DFT results

low-density a-InGaZnO4 (ρ = 5.53 g/cm³), O atom (bonded to 1 Ga and 2 Zn at 1.82 to 1.90 Å), defect-free, melt-quenched sample 6 / LAK on r2SCAN geometries (remark: such values missed their lab check; a learned potential made the glass) / C_Q (e²qQ/h) of ¹⁷O 3.72 MHz